Simulation summary

| crystal | symmetry | method | remark | result |
|---|---|---|---|---|
| Ag2BeGeTe4 | I-4 | DFT-r2SCAN | - | volume 29 Å³ per atom |
| CdSiTe<sub>3</sub> | P-31m | r²SCAN+D3 | - | volume 30 Å³ per atom |
| Ba<sub>3</sub>CeRuO<sub>6</sub> | R-3c | DFT-HSE06 | - | highest vibration at Γ, without the longitudinal shift, in HSE06 555 cm⁻¹; strength of the strongest infrared line in HSE06 2007 km/mol per formula unit; strength per volume of all the infrared lines in HSE06 43.37 km/mol per Å³; share of the strongest infrared line in the strength of all, in HSE06 26 %; frequency of the strongest infrared line in HSE06 344 cm⁻¹ |
| Li2Ba3Fe4As6 | C2/m | r²SCAN+DMFT at 600 K with no U on the anions and a fixed double counting, paramagnetic, from the conductivity under 0.5 eV | as a metal, which may be false | plasma energy of the conductivity under 0.5 eV by DMFT 2.29 eV |